| Compound | System | Method | Remark | Result |
|---|---|---|---|---|
| transition state for the insertion reaction WOF₄ + SiF₂ → WO(SiF₃)F₃ in the gas phase | on the singlet potential energy surface | ωB97X-D3(BJ) | - | imag. freq. (abs. value) 229 cm^-1; sum of Hirshfeld charges on the atoms of the first reactant -0.03 e |
| hydroxylated α-cristobalite SiO₂(101) (single silanols, 4.9 OH/nm²) | band of the C-H stretch of CH3 bonded to Mo (one mode per cell) at the reacting site after the step O-MoCl4* + AlMe3 → O-MoMeCl3* + AlMe2Cl (earlier: MoCl5 binds at O-H and loses Cl as HCl), simulation cell of 1.6 nm² | rev-vdW-DF2 | the product may have lower forms | avg. bond length (stretching bonds) 1.101 Å |
| gas-phase dissociation ZnEt2(OH2) → ZnEt(OH2) + C2H5 | - | CCSD(T)//ωB97X-D3(BJ) | not checked against measurements | dissociation energy at 0 K 3.02 eV |
| pristine Cu(110) | ordered monolayer of the amine C6H7N (R-NH2 → RNH2*, R = phenyl), surface density 4.46 molecules per nm², 2 in each cell | rev-vdW-DF2 | not checked against measurements; a thicker slab binds a little more weakly | grafting energy per molecule from the vapour onto the ungrafted surface (favourable when negative) -0.97 eV; grafting energy per unit area from the vapour onto the ungrafted surface (negative = favourable) -4.3 eV/nm² |